RPBE//r2SCAN+rVV10 gives the reaction CaCl2* + NH3(g) → CaCl2(NH3)* at a top Ca atom (originally bonded to 5 O) on clean CaO(100) (A = 1.37 nm² per surface cell) (remark: not checked against measurements; a state may be metastable) a ΔE<sub>uptake</sub> of the ligand of 0.04 eV.